Simulation summary

1. triclinic AsNbO$_4$ (P$\bar{1}$): r2SCAN+D3(BJ)-ATM calculated E$_g$ (direct) 2.608 eV